Calculated properties

The B–Co complex (B(Si)–Co(i)) in diamond cubic elemental silicon (charge 0, spin 1, about C3v symmetry, nucleus: Si with 4 Si at 2.35 to 2.36 Å, 4.54 Å from the atom with the most spin, mean of 3 alike) was studied in DD-PBE0 on HSE06 geometries, where its net spin on the atom (in its Voronoi cell) equals 0.008 electrons.